| Compound | Space group | Case | Theory | Remark | E_bind for Ba_Hf⁰ + Ca_Hf²⁻ ⇌ (Ba_Hf–Ca_Hf)²⁻ (positive if bound) [eV] |
|---|---|---|---|---|---|
| monoclinic HfO2 | P21/c | Ba on Hf's site next to Ca on Hf's site | r²SCAN | the host may rearrange around Ba_Hf–Ca_Hf(-2); the host may rearrange around Ba_Hf(0) | 1.01 |